First-principles data

According to PET-MAD-S 1.6 (machine-learned potential), CdPbS4Sn2 (P4/mmm) (remark: doubtful: the cell and its end members may not have kept one structure) has an energy of mixing from Sn3CdS4 and Pb3CdS4 in the Pm-3m structure of 4.211 meV/atom.